First-principles data

compound  symmetry  case  method  remark  result
tetragonal Pb2IrO4  I4/mmm  -  DFT (PBEsol)  -  density of states within about 0.2 eV of the Fermi level 0.512 states/eV per atom
orthorhombic InAlBP3  Imm2  -  DSH  -  computed smallest direct gap 1.277 eV
pyrochlore calcium pyrotantalate  -  +2% biaxial strain parallel to (001), zero out-of-plane strain  DFT (PBEsol)  -  computed smallest direct gap 2.318 eV
tetragonal SrMn3O4  P4/mmm  lattice fixed to that of SrCu3O4  r2SCAN meta-GGA  -  mean distance to the nearest neighbour 2.009 Å; mean distance from the Mn site to its 4 nearest neighbours 1.927 Å
Ba3HfZr2Sb6  C2/m  -  DFT (PBEsol)  -  lowest optical phonon at the zone centre (negative if imaginary) 56.01 cm⁻¹
rhombohedral RbCrSe2  R-3m  spiral order, spins rotating in 90° steps  HSE06 hybrid DFT  doubtful: the k-mesh, or the interpolation on it, may be too coarse  energy relative to the parallel start 65.19 meV per Cr atom
orthorhombic TiAu4  Pnma  -  DFT-LDA  -  density of states within about 0.4 eV of the Fermi level 0.463 states/eV per atom
hexagonal Hf3Ti3CoSeS  P-6  under biaxial strain of +0.8% in the (0001) plane  r2SCAN meta-GGA  -  volume 16.5 Å³ per atom
NbSe2Cl2  -  isolated sheet  DFT (PBEsol)  -  mean electron effective mass 1.57 electron masses
ZrTiO4  P-421m  -1% uniaxial strain along [001]  DFT-LDA  doubtful  mean electron effective mass 1.10 electron masses
rhombohedral KBa2O6Br  R-3  -  revTPSS  doubtful  hole mass (harmonic mean over directions) 4.223 m_e
orthorhombic Ni5In3  Cmmm  under biaxial strain of +1.6% in the (010) plane  N12  -  density of states within about 0.2 eV of the Fermi level 0.572 states/eV per atom
tetragonal Al4W5  I4/mmm  -  EAM (force field)  doubtful: it relaxed to a cell whose proportions differ from the given one's by over 8%  volume 16.7 Å³ per atom
tetragonal AuBi  I4/m  -  r2SCAN meta-GGA  -  density of states within about 0.2 eV of the Fermi level 0.413 states/eV per atom
cubic Mo15Co  Pm-3m  uniaxial strain ∥ [111]: +1.5%, transverse dimensions constant  DFT (PBEsol)  -  computed band gap 0.00 eV
rhombohedral Al6BAs7  R3m  under biaxial strain of +2.25% in the (0001) plane  N12  -  computed band gap 0.25 eV